Simulation summary

NaLaIrO4 [I4mm, No. 107] was studied in PBEsol, where its mean density of states in a window of roughly ±0.2 eV centred on E_F equals 0.515 states/eV per atom.